DFT results

compound, space group, method, ΔEf [eV atom⁻¹]
TiWRu2, P4/mmm, PBEsol, -0.3